First-principles data

| Formula | Symmetry | Functional | Result |
|---|---|---|---|
| monoclinic ULi<sub>2</sub>SeS<sub>2</sub> | No. 12 | r2SCAN | field gradient Vzz (Se) 1.40 ×10²¹ V/m²; field gradient's asymmetry (Se) 0.32; field gradient Vzz (S) 1.10 ×10²¹ V/m²; field gradient's asymmetry (S) 0.50; quadrupole coupling size (S) 1.84 MHz; highest NQR line (S) 0.959 MHz |
| monoclinic SnCs<sub>2</sub>Br<sub>4</sub>Cl<sub>2</sub> | No. 12 | r2SCAN+rVV10 | electron density of states mass 0.79 m_e; effective density of conduction states at 300 K 1.8e+19 per cm³; distance to the next conduction band 3.46 eV; hole mass 1.9 m_e; hole density of states mass 7.4 m_e; effective density of valence states at 300 K 5e+20 per cm³ |